Simulation summary

Compound  Space group  Functional  Bulk modulus B0 [GPa]
Al2Se3  Cc  r2SCAN meta-GGA  33